CdZnSe2 (R3m), (11-20) surface, 4.1 Å film by HSE06@PBE -> electron affinity 3.29 eV
Cd5HgS2Se4 (P3m1) by PBE -> shear modulus (Hill average) 14.97 GPa, Young's modulus (Hill average) 40.57 GPa, elastic constant C11 67.85 GPa, elastic constant C12 39.13 GPa